PET-OMat-S (machine-learned potential) predicts that a neutral Al vacancy (VAl) (next to 6 Al, 2 Co and 6 Ru) in RuCoAl2 (space group Pmm2) (24-atom cell, from the pure elements) has a formation enthalpy of 4.1 eV.

r2SCAN meta-GGA gives Lu2TaNbO8 (space group C2) a formation energy from the elements of -3.5 eV/atom.

rev-vdW-DF2 predicts that MoSSe (space group Pnnm) has an energy at which optical absorption first reaches 10 per micrometre of 1.755 eV, a power reflection coefficient at 589 nm of 47.64 %, a real refractive index (589 nm) of 5.237, an extinction coefficient at 589 nm of 1.052, a real refractive index (193 nm) of 1.339 and an extinction coefficient at 193 nm of 2.068.

r2SCAN meta-GGA predicts that a neutral P-on-In antisite (site 3 of 5) in In5AlP3Sb3 (space group Cm) (36-atom cell, from the pure elements) has a formation enthalpy of 2.2 eV.

optB88-vdW gives the Zr4NbZn5 (110) surface (space group P4/mmm) (9.5 Å film) (remark: doubtful: it includes the strain energy of another functional's geometry) a surface formation energy of 1.7 J m-2.

DD-r2SCANH gives K3Ni2F7 (space group I4/mmm) (remark: not the ground state) a theoretical widest DOS gap near the Fermi level EF of 9.646 eV, a theoretical energy of the lowest unoccupied state relative to the highest occupied state of 9.646 eV and a largest local spin magnetic moment μ_spin of 1.859 μB.

v2-sregTM predicts that the TiCu3 (10-10) surface (space group P63/mmc) (9.2 Å film) has a D(E) averaged from about 0.2 eV below to about 0.2 eV above EF of 0.683 states/eV per atom.

HSE06 hybrid DFT predicts that the (001) surface of UCrO4 (space group P21/c) (8.0 Å film) (remark: doubtful: it includes the strain energy of another functional's geometry) has a surface formation energy of 1.0 J m-2.